Hf at the bcc Mo Σ5 (210)[001] symmetric tilt GB, Γ = 1/0.89 atoms/nm² | r2SCAN meta-GGA (remark: only its sign was checked against measurements) | solute-induced change in the work of separation per solute atom in the Rice-Wang model, lowest-energy site on either fracture surface (negative = embrittling): -0.26 eV | change in work of separation per unit area (solute at its most stable site on either fracture surface): -0.05 J m-2
Ge_i in amorphous W2C, largest-void insertion with ionic relaxation, mean of the per-site values | PBEsol on r2SCAN geometries (remark: the same calculation in r2SCAN missed its lab check; a learned potential made the glass; single hops understate the barrier to diffusion) | migration barrier of the lowest-energy single hop, relative to its starting site: 2.37 eV
bixbyite In2O3 (space group Ia-3), Al on In's site next to N on O's site, charge +2, spin 1/2, on the In site with 6 O at a mean 2.19 Å, about C1 symmetry, nucleus: In with 5 O at 2.16 to 2.19 Å and 1 N at 2.53 Å, 2.53 Å from the atom with the most spin | DD-PBE0 on HSE06 geometries | CQ(¹¹⁵In): 156 MHz | integrated spin magnetization in the atom's Voronoi volume: -0.003 electrons
amorphous In-Ga mixed oxide with a molar In-to-Ga ratio of 3:1, O atom (neighbours In at 2.05 Å (which has 4 O), In at 2.12 Å (6 O), In at 2.15 Å (6 O); 2.65 Å from the defect) at interstitial H (charge -1; as H on metal; nearest metals In at 2.0 Å, In at 2.1 Å, In at 2.1 Å, In at 2.4 Å and In at 4.0 Å) | r2SCAN meta-GGA (remark: such values missed their lab check; a learned potential made the glass; usually not the lowest form at this charge) | ¹⁷O quadrupolar coupling constant C_Q: -1.48 MHz | quadrupole asymmetry parameter η: 0.58